Simulation summary

Within DFT (r2SCAN), Ga2WTi3 (P4/mmm) is found to have an energy of formation of -0.39 eV per atom.
GaSc2YO (P4/mmm) was studied in DFT (r2SCAN), where its mean Bader charge (Y) equals 1.39 e, its mean Bader charge (Sc) equals 1.29 e, its mean Bader charge (Ga) equals -2.35 e and its mean Bader charge (O) equals -1.62 e.